DFT results

CoRhP (F-43m) by MACE-MPA-0 (machine-learned potential) => G_VRH 84.40 GPa, E_VRH 225.2 GPa, second-order elastic constant C11 420.5 GPa, second-order elastic constant C12 128.6 GPa, second-order elastic constant C44 57.51 GPa, isotropic Poisson ratio (VRH) 0.334
TaCuRhZn (I-4m2) by SevenNet-l3i5 (machine-learned potential) => G_VRH 23.57 GPa, E_VRH 67.78 GPa, second-order elastic constant C11 210.2 GPa, second-order elastic constant C12 152.6 GPa, second-order elastic constant C13 178.2 GPa, second-order elastic constant C33 192.7 GPa
RhAgNa2Cl6 (R3) by PET-OMat-S+D3(BJ) (machine-learned potential) (remark: doubtful: it relaxed to a cell whose proportions differ from the given one's by over 8%) => G_VRH 8.19 GPa, E_VRH 21.95 GPa, second-order elastic constant C11 42.11 GPa, second-order elastic constant C12 26.20 GPa, second-order elastic constant C13 13.21 GPa, second-order elastic constant C33 27.09 GPa
Mg4Se3Te (R3m) by PET-OMat-S (machine-learned potential) => G_VRH 14.46 GPa, E_VRH 38.78 GPa, second-order elastic constant C11 64.02 GPa, second-order elastic constant C12 30.68 GPa, second-order elastic constant C13 26.81 GPa, second-order elastic constant C33 69.67 GPa
Al2NP (R3m) by N12 => G_VRH 58.85 GPa, E_VRH 151.2 GPa, second-order elastic constant C11 181.8 GPa, second-order elastic constant C12 60.38 GPa, second-order elastic constant C13 76.44 GPa, second-order elastic constant C33 290.8 GPa
CaCdPH (R-3m) by SevenNet-l3i5 (machine-learned potential) => G_VRH 27.09 GPa, E_VRH 68.79 GPa, second-order elastic constant C11 90.05 GPa, second-order elastic constant C12 36.32 GPa, second-order elastic constant C13 31.18 GPa, second-order elastic constant C33 73.41 GPa
AlVO4 (C2/m) by DFT-PBEsol => G_VRH 83.16 GPa, E_VRH 214.7 GPa, isotropic Poisson ratio (VRH) 0.291, speed of sound (longitudinal, polycrystalline) 8.726 km/s, polycrystalline transverse sound velocity 4.741 km/s
Co3SrO4 (P4/mmm) by SevenNet-l3i5 (machine-learned potential) => G_VRH 28.13 GPa, E_VRH 76.75 GPa, second-order elastic constant C11 266.3 GPa, second-order elastic constant C12 139.4 GPa, second-order elastic constant C13 27.33 GPa, second-order elastic constant C33 94.50 GPa
GaAg2MgBa (Imm2) by PET-MAD-S 1.6 (machine-learned potential) (remark: doubtful: it relaxed to a cell whose proportions differ from the given one's by over 8%) => G_VRH 14.88 GPa, E_VRH 40.40 GPa, isotropic Poisson ratio (VRH) 0.357, speed of sound (longitudinal, polycrystalline) 3.342 km/s, polycrystalline transverse sound velocity 1.575 km/s, elastic Debye temperature θD 181.1 K
MnRuPdAl (F-43m) by PET-OMat-S (machine-learned potential) (remark: not the ground state) => G_VRH 85.20 GPa, E_VRH 220.1 GPa, second-order elastic constant C11 254.3 GPa, second-order elastic constant C12 136.8 GPa, second-order elastic constant C44 109.3 GPa, isotropic Poisson ratio (VRH) 0.291
Bi4As2Se3O (Cm) by MACE-MPA-0 (machine-learned potential) => G_VRH 12.18 GPa, E_VRH 32.11 GPa, isotropic Poisson ratio (VRH) 0.318, speed of sound (longitudinal, polycrystalline) 2.489 km/s, polycrystalline transverse sound velocity 1.285 km/s, elastic Debye temperature θD 141.2 K
Al2In2AsBi3 (Pmm2) by DFT-PBEsol => G_VRH 20.11 GPa, E_VRH 52.27 GPa, highest Gamma-point phonon wavenumber of the calculated cell 308.4 cm-1, mixing energy relative to Al4AsBi3 and In4AsBi3 in the Pmm2 structure 4.716 meV per atom, isotropic Poisson ratio (VRH) 0.300, speed of sound (longitudinal, polycrystalline) 3.326 km/s
YSrF5 (P-1) by DFT-PBEsol => G_VRH 26.80 GPa, E_VRH 68.05 GPa, isotropic Poisson ratio (VRH) 0.269, speed of sound (longitudinal, polycrystalline) 4.692 km/s, polycrystalline transverse sound velocity 2.636 km/s
Fr5HCl4 (I4/m) by DFT-PBEsol => G_VRH 6.22 GPa, E_VRH 16.04 GPa, second-order elastic constant C11 26.64 GPa, second-order elastic constant C12 7.18 GPa, second-order elastic constant C13 3.80 GPa
Mg2Al2S2Se3 (P-3m1) by PET-OMat-S+D3(BJ) (machine-learned potential) => G_VRH 22.95 GPa, E_VRH 58.03 GPa, second-order elastic constant C11 101.5 GPa, second-order elastic constant C12 33.12 GPa, second-order elastic constant C13 15.56 GPa, second-order elastic constant C33 57.57 GPa
PbSnCs4Sb4 (I222) by DFT-PBEsol => G_VRH 4.28 GPa, E_VRH 11.63 GPa, highest Gamma-point phonon wavenumber of the calculated cell 171.0 cm-1, mixing energy relative to Cs2SnSb2 and Cs2PbSb2 in the Ibam structure 0.366 meV per atom, isotropic Poisson ratio (VRH) 0.358, speed of sound (longitudinal, polycrystalline) 2.008 km/s
Ti3MoGe2 (P4/mmm) by PET-MAD-S 1.6 (machine-learned potential) => G_VRH 28.26 GPa, E_VRH 79.31 GPa, second-order elastic constant C11 167.4 GPa, second-order elastic constant C12 154.7 GPa, second-order elastic constant C13 84.25 GPa, second-order elastic constant C33 248.4 GPa
Hg3Zn4Te7 (I-4m2) by Stillinger-Weber (force field) => G_VRH 17.12 GPa, E_VRH 45.86 GPa, second-order elastic constant C11 76.75 GPa, second-order elastic constant C12 30.83 GPa, second-order elastic constant C13 37.45 GPa, second-order elastic constant C33 64.54 GPa
ordered LiAl0.5In0.5Se2 (I-4) by PET-OMAD-S (machine-learned potential) => G_VRH 14.79 GPa, E_VRH 38.95 GPa, second-order elastic constant C11 47.75 GPa, second-order elastic constant C12 25.79 GPa, second-order elastic constant C13 30.93 GPa, second-order elastic constant C33 49.68 GPa
VHfI6 (P-31m) by rVV10 (remark: not the ground state) => G_VRH 8.75 GPa, E_VRH 22.15 GPa, second-order elastic constant C11 27.75 GPa, second-order elastic constant C12 7.77 GPa, second-order elastic constant C13 6.49 GPa, second-order elastic constant C33 48.56 GPa
Al4Ta2Zr (I4/mmm) by DFT-HSE06 => G_VRH 102.0 GPa, E_VRH 248.1 GPa, second-order elastic constant C11 253.4 GPa, second-order elastic constant C12 106.1 GPa, second-order elastic constant C13 73.71 GPa, second-order elastic constant C33 295.1 GPa
ordered SrPb2Te2.5S0.5 (C2/m) by MACE-MPA-0 (machine-learned potential) => G_VRH 20.46 GPa, E_VRH 51.83 GPa, isotropic Poisson ratio (VRH) 0.267, speed of sound (longitudinal, polycrystalline) 3.108 km/s, polycrystalline transverse sound velocity 1.753 km/s, elastic Debye temperature θD 177.8 K
PdCa2H4 (I4/mmm) by MACE-MPA-0 (machine-learned potential) => G_VRH 25.49 GPa, E_VRH 64.27 GPa, second-order elastic constant C11 80.01 GPa, second-order elastic constant C12 13.77 GPa, second-order elastic constant C13 24.84 GPa, second-order elastic constant C33 130.7 GPa
ordered Ba2SiSe0.5S3.5 (P1) by DFT-PBEsol => G_VRH 17.52 GPa, E_VRH 44.37 GPa, highest Gamma-point phonon wavenumber of the calculated cell 529.2 cm-1, mixing energy relative to Ba2SiSe4 and Ba2SiS4 in the P21/m structure 7.004 meV per atom, isotropic Poisson ratio (VRH) 0.267, speed of sound (longitudinal, polycrystalline) 3.668 km/s